## LiCrSe2O6 [P3]
r2SCAN+U results
volume: 13 A^3/atom

## PbHfV2O8 [P-1]
r²SCAN results
volume: 12 A^3/atom